Simulation summary

r2SCAN+rVV10 predicts that amorphous Sb49In19Te32 (remark: a learned potential made the glass; its conductivities tend to be high) has a 300 K min. thermal conductivity (Cahill-Pohl) of 0.28 W/mK, a high-temperature minimum thermal conductivity (Cahill model) of 0.28 W/mK, a longitudinal sound speed c_L of 2.49 km s⁻¹ and a shear wave velocity of 1.37 km s⁻¹. r2SCAN+rVV10 predicts that amorphous Hf62Si38 oxynitride with 27% N (remark: a learned potential made the glass) has a 300 K min. thermal conductivity (Cahill-Pohl) of 0.96 W/mK, a high-temperature minimum thermal conductivity (Cahill model) of 1.1 W/mK, a longitudinal sound speed c_L of 5.03 km s⁻¹ and a shear wave velocity of 2.73 km s⁻¹. r2SCAN+rVV10 gives Si–As–Sb–Se glass (9 at.% Si, 21 at.% As, 40 at.% Sb and 30 at.% Se) (remark: a learned potential made the glass; its conductivities tend to be high) a 300 K min. thermal conductivity (Cahill-Pohl) of 0.31 W/mK, a high-temperature minimum thermal conductivity (Cahill model) of 0.31 W/mK, a longitudinal sound speed c_L of 2.53 km s⁻¹ and a shear wave velocity of 1.41 km s⁻¹. r2SCAN+rVV10 predicts that amorphous Si64Ca23Zr13 oxynitride with 44% N (remark: a learned potential made the glass) has a 300 K min. thermal conductivity (Cahill-Pohl) of 1.2 W/mK, a high-temperature minimum thermal conductivity (Cahill model) of 1.5 W/mK, a longitudinal sound speed c_L of 6.99 km s⁻¹ and a shear wave velocity of 3.82 km s⁻¹.